First-principles data

## L12 Cu<sub>3</sub>Au (Pm-3m)
GGA-PBEsol results
electronic density of states near the Fermi level (within about 0.2 eV): 0.282 states/eV per atom

## FePd (C2/m), constrained to the NiFe lattice
GGA-PBEsol results
electronic density of states near the Fermi level (within about 0.2 eV): 0.847 states/eV per atom
mean magnitude of the group velocity on the Fermi surface: 3.094 10⁵ m/s
electron spin polarization in an energy window around E<sub>F</sub>: -9.34 %
highest spin magnetic moment among all atomic sites: 2.493 Bohr magnetons
measured: unstrained FePd (CuAu (L1_0) type, ordered, P4/mmm): ordered moment 2.9 μB (for Fe, extrapolated to 0 K, neutron diffraction and magnetization)

## Sn<sub>3</sub>ZrS<sub>8</sub> (C2/m), +1% uniaxial deformation along [010]
MACE-MPA-0+D3(BJ) (machine-learned potential) results
cell volume per atom: 22.3 Å^3/atom

## Al<sub>4</sub>CuPt (Cmmm)
PET-MAD-S 1.6 (machine-learned potential) results
lowest optical-branch frequency at the BZ center (negative for an imaginary mode): -103.1 cm^-1